Simulation summary

low-density non-crystalline InGaZnO4 (mass density 4.75 g/cm³), O atom (bonded to 2 In and 1 Ga; 2.66 Å from the defect) at interstitial H (charge -1; as a hydroxyl; nearest metals Ga at 2.4 Å, In at 2.5 Å, Zn at 2.7 Å, In at 2.9 Å and In at 3.0 Å) by HSE06 on r²SCAN geometries (remark: such values missed their lab check; a learned potential made the glass; metals trap two of the electrons, and in HSE06 such forms are almost never as stable as charge +1) => ¹⁷O QCC (C_Q) 5.35 MHz
amorphous oxide of Ga and Zn in the atomic ratio 2:1, O atom (bonded to 3 Ga; to 2 Ga and 1 Zn without the defect; 4.00 Å from the defect) at an O vacancy holding one H (charge +1; as H on metal; the missing O was bonded to 2 Ga and 1 Zn; nearest metals Ga at 1.8 Å, Zn at 2.2 Å, Ga at 2.8 Å, Ga at 3.1 Å and Ga at 3.3 Å) by LAK on r²SCAN geometries (remark: such values missed their lab check; a learned potential made the glass) => ¹⁷O QCC (C_Q) 4.14 MHz
amorphous multicomponent oxide with In, Ga and Zn cations in a mole ratio of 5:1:3, O atom (bonded to 3 In; 2.91 Å from the defect) at an O vacancy holding one H (charge +1; as H on metal; the missing O was bonded to 2 In, 1 Ga and 1 Zn; nearest metals In at 2.0 Å, In at 2.2 Å, Zn at 2.5 Å, Ga at 2.8 Å and Zn at 3.6 Å) by LAK on r²SCAN geometries (remark: such values missed their lab check; a learned potential made the glass; the structure isn't a minimum in HSE06) => ¹⁷O QCC (C_Q) 4.53 MHz
amorphous form of In2O3, O atom (bonded to 4 In; 3.57 Å from the defect) at an O vacancy (charge +2; the missing O was bonded to 4 In; nearest metals In at 1.9 Å, In at 2.3 Å, In at 2.6 Å, In at 2.8 Å and In at 3.0 Å) by HSE06 on r²SCAN geometries (remark: such values missed their lab check; a learned potential made the glass) => ¹⁷O QCC (C_Q) 2.63 MHz
amorphous Ga2O3, O atom (bonded to 4 Ga; 2.88 Å from the defect) at an O vacancy holding two H (charge +2; as one H on metal and a hydroxyl; the missing O was bonded to 3 Ga; nearest metals Ga at 1.8 Å, Ga at 1.9 Å, Ga at 2.4 Å, Ga at 3.1 Å and Ga at 3.5 Å) by r2SCAN (remark: such values missed their lab check; a learned potential made the glass) => ¹⁷O QCC (C_Q) -1.85 MHz, asymmetry parameter η of the electric field gradient tensor 0.34
amorphous In-Ga oxide (In:Ga = 3:1), O atom (bonded to 4 In at 2.12 to 2.44 Å), defect-free, quenched sample 4 by r²SCAN with semicore states (remark: such values missed their lab check; a learned potential made the glass) => ¹⁷O QCC (C_Q) -1.99 MHz
amorphous In-Ga-Zn oxide (In:Ga:Zn = 2:1:2), O atom (bonded to 1 In, 1 Ga and 2 Zn; 3.20 Å from the defect) at interstitial H (charge +1; as a hydroxyl; nearest metals In at 2.5 Å, Zn at 2.7 Å, In at 2.8 Å, Ga at 2.9 Å and In at 3.1 Å) by HSE06 on r²SCAN geometries (remark: such values missed their lab check; a learned potential made the glass) => ¹⁷O QCC (C_Q) -2.21 MHz
amorphous multicomponent oxide with In, Ga and Zn cations in a mole ratio of 4:1:1, O atom (bonded to 3 In; 2.81 Å from the defect) at interstitial H (charge +1; as a hydroxyl; nearest metals In at 2.6 Å, Zn at 2.6 Å, In at 2.7 Å, In at 2.8 Å and Ga at 3.2 Å) by r2SCAN (remark: such values missed their lab check; a learned potential made the glass) => ¹⁷O QCC (C_Q) 6.04 MHz, asymmetry parameter η of the electric field gradient tensor 0.60
amorphous multicomponent oxide with In, Ga and Zn cations in a mole ratio of 1:1:2, O atom (bonded to 2 In and 1 Zn; 3.69 Å from the defect) at an O vacancy holding one H (charge -1; as H on metal; the missing O was bonded to 2 In and 2 Zn; nearest metals In at 1.7 Å, Zn at 1.9 Å, Zn at 2.0 Å, Zn at 2.6 Å and Zn at 3.3 Å) by LAK on r²SCAN geometries (remark: such values missed their lab check; a learned potential made the glass; it may ionize in a larger cell; metals trap two of the electrons, and in HSE06 such forms are almost never as stable as charge +1; includes a lasting rearrangement of the glass; the sign means little, as η is near 1) => ¹⁷O QCC (C_Q) 2.69 MHz
amorphous In-Ga-Zn oxide (In:Ga:Zn = 4:2:3), O atom (bonded to 2 In and 1 Ga at 1.87 to 2.32 Å), defect-free, quenched sample 1 by r2SCAN (remark: such values missed their lab check; a learned potential made the glass) => ¹⁷O QCC (C_Q) 5.04 MHz, asymmetry parameter η of the electric field gradient tensor 0.47
amorphous multicomponent oxide with In, Ga and Zn cations in a mole ratio of 2:1:1, O atom (bonded to 3 In and 1 Zn; 3.50 Å from the defect) at an O vacancy (charge 0; the missing O was bonded to 2 In, 1 Ga and 1 Zn; nearest metals Zn at 1.4 Å, In at 2.3 Å, In at 2.4 Å, Ga at 2.4 Å and Zn at 3.5 Å) by HSE06 on r²SCAN geometries (remark: such values missed their lab check; a learned potential made the glass; it may ionize in a larger cell) => ¹⁷O QCC (C_Q) 2.42 MHz
amorphous In-Ga-Zn oxide (In:Ga:Zn = 1:3:2), O atom (of a hydroxyl; neighbours Ga at 1.90 Å (which has 4 O), Ga at 1.96 Å (4 O); H at 0.991 Å; 0.99 Å from the defect) at interstitial H (charge -1; as a hydroxyl; nearest metals Ga at 2.4 Å, Ga at 2.5 Å, Ga at 2.5 Å, Ga at 2.7 Å and In at 3.3 Å) by LAK on r²SCAN geometries (remark: such values missed their lab check; a learned potential made the glass; it may ionize in a larger cell; metals trap two of the electrons, and in HSE06 such forms are almost never as stable as charge +1) => ¹⁷O QCC (C_Q) 6.36 MHz, asymmetry parameter η of the electric field gradient tensor 0.51
amorphous In-Ga-Zn oxide (In:Ga:Zn = 2:2:1), O atom (bonded to 3 In; 3.91 Å from the defect) at interstitial H (charge -1; as H on metal; nearest metals In at 1.9 Å, In at 2.0 Å, In at 2.2 Å, Zn at 2.9 Å and Ga at 3.2 Å) by LAK on r²SCAN geometries (remark: such values missed their lab check; a learned potential made the glass; usually not the lowest form at this charge) => ¹⁷O QCC (C_Q) 3.94 MHz
amorphous multicomponent oxide with In, Ga and Zn cations in a mole ratio of 1:2:1, O atom (bonded to 3 Ga; 2.74 Å from the defect) at an O vacancy holding one H (charge +1; as H on metal; the missing O was bonded to 3 Ga; nearest metals Ga at 1.9 Å, Ga at 2.3 Å, Ga at 2.3 Å, Zn at 2.5 Å and Ga at 3.4 Å) by r2SCAN (remark: such values missed their lab check; a learned potential made the glass) => ¹⁷O QCC (C_Q) 5.42 MHz, asymmetry parameter η of the electric field gradient tensor 0.64
amorphous multicomponent oxide with In, Ga and Zn cations in a mole ratio of 1:1:4, O atom (bonded to 2 In, 1 Ga and 1 Zn; 2.82 Å from the defect) at interstitial H (charge +1; as a hydroxyl; nearest metals Ga at 2.4 Å, Zn at 2.6 Å, In at 2.6 Å, Ga at 3.1 Å and Ga at 3.5 Å) by LAK on r²SCAN geometries (remark: such values missed their lab check; a learned potential made the glass) => ¹⁷O QCC (C_Q) 3.24 MHz
amorphous multicomponent oxide with In, Ga and Zn cations in a mole ratio of 1:3:6, O atom (bonded to 1 Ga and 2 Zn; to 1 Ga and 3 Zn without the defect; 2.74 Å from the defect) at an O vacancy (charge +2; the missing O was bonded to 1 Ga and 3 Zn; nearest metals Zn at 2.0 Å, Zn at 2.5 Å, Zn at 2.7 Å, Ga at 2.8 Å and Ga at 3.1 Å) by HSE06 on r²SCAN geometries (remark: such values missed their lab check; a learned potential made the glass; includes a lasting rearrangement of the glass) => ¹⁷O QCC (C_Q) 4.31 MHz
amorphous oxide of In and Zn in the atomic ratio 1:1, O atom (bonded to 3 In and 1 Zn at 1.94 to 2.25 Å), pristine, quenched model 4 by LAK on r²SCAN geometries (remark: such values missed their lab check; a learned potential made the glass) => ¹⁷O QCC (C_Q) 1.72 MHz
amorphous multicomponent oxide with In, Ga and Zn cations in a mole ratio of 3:1:2, O atom (neighbours In at 2.08 Å (which has 6 O), In at 2.14 Å (5 O), In at 2.15 Å (5 O), In at 2.63 Å (5 O); 2.65 Å from the defect) at an O vacancy (charge 0; the missing O was bonded to 3 In; nearest metals In at 1.8 Å, In at 1.8 Å, In at 2.1 Å, Ga at 3.6 Å and Zn at 3.7 Å) by LAK on r²SCAN geometries (remark: such values missed their lab check; a learned potential made the glass) => ¹⁷O QCC (C_Q) 3.18 MHz, asymmetry parameter η of the electric field gradient tensor 0.44
amorphous oxide of In and Ga in the atomic ratio 1:5, O atom (neighbours Ga at 1.84 Å (which has 4 O), Ga at 1.93 Å (6 O), Ga at 1.93 Å (5 O); 3.26 Å from the defect) at an O vacancy (charge 0; the missing O was bonded to 1 In and 3 Ga; nearest metals Ga at 1.3 Å, In at 2.2 Å, Ga at 2.4 Å, Ga at 3.0 Å and In at 3.5 Å) by HSE06 on r²SCAN geometries (remark: such values missed their lab check; a learned potential made the glass; the sign means little, as η is near 1) => ¹⁷O QCC (C_Q) -4.52 MHz, asymmetry parameter η of the electric field gradient tensor 0.95